DFT results

## K2IrBr2F4 [C2/m]
DFT-r2SCAN results
hole effective mass at 18° from the c* axis: 1.9 m₀
hole effective mass along [010]: 3.9 m₀
hole effective mass at 18° from the a axis: 12 m₀

## BaSrGeO4 [P21/m]
DFT-r2SCAN results
hole effective mass along [010]: 1.3 m₀
effective mass of holes in a direction inclined at 9° to [101]: 11 m₀

## Sr5PbSe6 [C2/m]
r2SCAN+rVV10 results
hole effective mass at 2° from the a axis: 3.1 m₀
hole effective mass along [010]: 3.6 m₀
hole effective mass at 2° from the c* axis: 4.4 m₀

## KTbP2O7·2H2O [P2_1/c]
DFT-r2SCAN results
effective hole mass along the ab-plane normal: 17 m₀
hole effective mass along [010]: 21 m₀

## NaLi2CuS2 [Ibam]
DFT-r2SCAN results
hole eff. mass (c direction): 0.82 m₀
hole effective mass along [010]: 2.1 m₀
hole effective mass along the a axis: 2.7 m₀

## gold(II) fluoride [Cmce]
r2SCAN+rVV10 results
hole eff. mass (c direction): 0.70 m₀
hole effective mass along the a axis: 1.7 m₀
hole effective mass along [010]: 13 m₀

## manganese(II) carbodiimide [R-3m]
DFT-r2SCAN results
hole effective mass mh* in the (001) plane: 1.4 m₀
hole eff. mass (c direction): 0.47 m₀

## ditin trisulfide [P2_1/m]
r2SCAN+rVV10 results
hole eff. mass (c direction): 0.15 m₀
hole effective mass along [010]: 0.65 m₀
mh* normal to the bc plane: 5.9 m₀

## C8H9NO6 [P-1]
r2SCAN+rVV10 results
effective mass of holes in a direction inclined at 2° to [1−10]: 1.9 m₀
effective mass of holes in a direction inclined at 13° to [110]: 34 m₀

## barium americate [Imma]
DFT-r2SCAN results
hole eff. mass (c direction): 2.2 m₀
hole effective mass along the a axis: 3.3 m₀
hole effective mass along [010]: 33 m₀

## sodium hexafluoroscandate [P2_1/c]
DFT-r2SCAN results
hole effective mass at 11° from the c* axis: 28 m₀

## CsRb2AcF6 [C2/m]
DFT-r2SCAN results
hole eff. mass (4° from bc-plane normal): 3.7 m₀
valence-band hole effective mass at an angle of 4° to c: 12 m₀
hole effective mass along [010]: 18 m₀

## NH4YbP2O7 [P2_1/c]
DFT-r2SCAN results
effective mass of holes in a direction inclined at 13° to [101]: 16 m₀
hole effective mass along [010]: 19 m₀

## Pb2GeBr6 [P-31m]
r2SCAN+rVV10 results
hole effective mass mh* in the (001) plane: 1.4 m₀
hole eff. mass (c direction): 0.88 m₀

## BaMoCl6 [R-3]
r2SCAN+U+rVV10 results
hole effective mass mh* in the (001) plane: 2.2 m₀
hole eff. mass (c direction): 4.3 m₀

## SnMoF5 [C2/c]
r2SCAN+U results
mh* normal to the bc plane: 2.5 m₀
hole effective mass along [010]: 5.5 m₀
hole eff. mass (c direction): 6.6 m₀

## ZnPtF6 [P-31c]
DFT-r2SCAN results
hole effective mass mh* in the (001) plane: 13 m₀
hole eff. mass (c direction): 3.6 m₀

## Au2In2Se3S [C2]
r2SCAN+rVV10 results
valence-band hole effective mass at an angle of 12° to c: 0.76 m₀
hole eff. mass (12° from bc-plane normal): 1.8 m₀
hole effective mass along [010]: 2.0 m₀

## NaTlCu2F8 [I422]
DFT-r2SCAN results
hole effective mass mh* in the (001) plane: 22 m₀

## Cu2Mn(AsO4)2 [P-1]
r2SCAN+U results
hole effective mass at 8° from the a axis: 1.4 m₀
hole effective mass at 17° from the normal to the ac plane: 12 m₀

## CaThV2O8 [I-4m2]
DFT-r2SCAN results
hole effective mass mh* in the (001) plane: 3.4 m₀
hole eff. mass (c direction): 5.6 m₀

## Mo3S7Cl4 [P21/c]
r2SCAN+rVV10 results
hole effective mass along [010]: 13 m₀
hole effective mass at 14° from the a axis: 19 m₀

## Cs2NiU3O12 [R-3m]
r2SCAN+U results
hole effective mass mh* in the (001) plane: 8.0 m₀
hole eff. mass (c direction): 1.5 m₀

## W2MoTe2Se4 [P3m1]
r2SCAN+rVV10 results
hole effective mass mh* in the (001) plane: 0.73 m₀